{"compound": "surface reaction CH2OH_ads → CHOH_ads + H_ads on single-crystal Ru(10-11)", "method": "rev-vdW-DF2", "breaking C-H bond distance at the TS [Å]": 1.55, "transition-state imaginary-mode wavenumber with immobile slab atoms, sign dropped [cm^-1]": 888, "net QTAIM charge on the adsorbate in the transition state [e]": -0.37, "ZPE correction to Ea,fwd [eV]": -0.12}
{"compound": "surface reaction CH3CHO_ads → CH3CO_ads + H_ads on single-crystal Cu(111)", "method": "rev-vdW-DF2", "breaking C-H bond distance at the TS [Å]": 1.55, "transition-state imaginary-mode wavenumber with immobile slab atoms, sign dropped [cm^-1]": 891, "net QTAIM charge on the adsorbate in the transition state [e]": -0.34, "ZPE correction to Ea,fwd [eV]": -0.17}
{"compound": "surface reaction CH3N(CH2)CH2CHN(CH3)CH3_ads → CH3N(CH2)CH2CHN(CH2)CH3_ads + H_ads on CoSi(100), Co/Si termination", "method": "rev-vdW-DF2", "breaking C-H bond distance at the TS [Å]": 1.63, "transition-state imaginary-mode wavenumber with immobile slab atoms, sign dropped [cm^-1]": 573, "net QTAIM charge on the adsorbate in the transition state [e]": -0.71, "ZPE correction to Ea,fwd [eV]": -0.18}
{"compound": "the reaction CH3C(O)O* + O* → CH2C(O)O* + OH* on Rh(211)", "method": "rev-vdW-DF2", "breaking C-H bond distance at the TS [Å]": 1.39, "hydrogen-oxygen distance in the activated complex (bond being formed) [Å]": 1.33, "transition-state imaginary-mode wavenumber with immobile slab atoms, sign dropped [cm^-1]": 1579, "net QTAIM charge on the adsorbate in the transition state [e]": -1.27, "ZPE correction to Ea,fwd [eV]": -0.17}
{"compound": "surface reaction N(CH3)3_ads → CH3N(CH2)CH3_ads + H_ads on single-crystal Ni(111)", "method": "rev-vdW-DF2", "breaking C-H bond distance at the TS [Å]": 1.51, "transition-state imaginary-mode wavenumber with immobile slab atoms, sign dropped [cm^-1]": 1001, "net QTAIM charge on the adsorbate in the transition state [e]": -0.05, "ZPE correction to Ea,fwd [eV]": -0.18}
{"compound": "CH3C(CH2)CH3 + O → CH3C(CH2)CH2 + OH reaction with all species adsorbed on Mo(321)", "method": "rev-vdW-DF2", "breaking C-H bond distance at the TS [Å]": 1.50, "hydrogen-oxygen distance in the activated complex (bond being formed) [Å]": 1.26, "transition-state imaginary-mode wavenumber with immobile slab atoms, sign dropped [cm^-1]": 1470, "net QTAIM charge on the adsorbate in the transition state [e]": -1.55, "ZPE correction to Ea,fwd [eV]": -0.17}
{"compound": "reaction Ir(acac)(CO)2* → Ir(CH3C(O)CC(CH3)O)(CO)2* + H* on Ir(111)", "system": "acac: acetylacetonate", "method": "rev-vdW-DF2", "breaking C-H bond distance at the TS [Å]": 1.48, "transition-state imaginary-mode wavenumber with immobile slab atoms, sign dropped [cm^-1]": 713, "net QTAIM charge on the adsorbate in the transition state [e]": -0.16, "ZPE correction to Ea,fwd [eV]": -0.19}
{"compound": "CH(ads) → C(ads) + H(ads) on W(110)", "method": "rev-vdW-DF2", "breaking C-H bond distance at the TS [Å]": 1.58, "transition-state imaginary-mode wavenumber with immobile slab atoms, sign dropped [cm^-1]": 1037, "net QTAIM charge on the adsorbate in the transition state [e]": -1.28, "ZPE correction to Ea,fwd [eV]": -0.13}
{"compound": "the reaction CHNC(CH3)NC* + O* → CNC(CH3)NC* + OH* on Co(0001)", "method": "rev-vdW-DF2", "breaking C-H bond distance at the TS [Å]": 1.70, "hydrogen-oxygen distance in the activated complex (bond being formed) [Å]": 1.52, "transition-state imaginary-mode wavenumber with immobile slab atoms, sign dropped [cm^-1]": 984, "net QTAIM charge on the adsorbate in the transition state [e]": -1.59, "ZPE correction to Ea,fwd [eV]": -0.16}
{"compound": "the reaction CH3* → CH2* + H* on Al/Ir-terminated IrAl(110)", "method": "rev-vdW-DF2", "breaking C-H bond distance at the TS [Å]": 1.55, "transition-state imaginary-mode wavenumber with immobile slab atoms, sign dropped [cm^-1]": 749, "net QTAIM charge on the adsorbate in the transition state [e]": -0.36, "ZPE correction to Ea,fwd [eV]": -0.13}
{"compound": "CHC* → C2* + H* on the N-terminated ε-TaN(10-11) surface", "method": "rev-vdW-DF2", "breaking C-H bond distance at the TS [Å]": 1.67, "transition-state imaginary-mode wavenumber with immobile slab atoms, sign dropped [cm^-1]": 897, "net QTAIM charge on the adsorbate in the transition state [e]": -1.62, "ZPE correction to Ea,fwd [eV]": -0.13}
{"compound": "CH3CCHCCH2_ads → CH3CCHCCH_ads + H_ads on silicon-terminated NiSi2(111)", "method": "rev-vdW-DF2", "breaking C-H bond distance at the TS [Å]": 1.89, "transition-state imaginary-mode wavenumber with immobile slab atoms, sign dropped [cm^-1]": 812, "net QTAIM charge on the adsorbate in the transition state [e]": -2.32, "ZPE correction to Ea,fwd [eV]": -0.19}
{"compound": "CH3CH* → CH3C* + H* on the Si-terminated (10-11) surface of hexagonal MoSi2", "method": "rev-vdW-DF2", "breaking C-H bond distance at the TS [Å]": 1.58, "transition-state imaginary-mode wavenumber with immobile slab atoms, sign dropped [cm^-1]": 994, "net QTAIM charge on the adsorbate in the transition state [e]": -1.44, "ZPE correction to Ea,fwd [eV]": -0.15}
{"compound": "the reaction Ir(cod)* → Ir(cyclo[CCH2CH2CHCHCH2CH2CH])* + H* on Si-terminated IrSi(011) (axes b < a < c)", "system": "cod: 1,5-cyclooctadiene", "method": "rev-vdW-DF2", "breaking C-H bond distance at the TS [Å]": 1.40, "transition-state imaginary-mode wavenumber with immobile slab atoms, sign dropped [cm^-1]": 751, "net QTAIM charge on the adsorbate in the transition state [e]": -0.79, "ZPE correction to Ea,fwd [eV]": -0.17}
{"compound": "surface reaction CH2CCH_ads → CHCCH_ads + H_ads on NiSi(111), Ni/Si termination", "method": "rev-vdW-DF2", "breaking C-H bond distance at the TS [Å]": 1.67, "transition-state imaginary-mode wavenumber with immobile slab atoms, sign dropped [cm^-1]": 988, "net QTAIM charge on the adsorbate in the transition state [e]": -2.42, "ZPE correction to Ea,fwd [eV]": -0.18}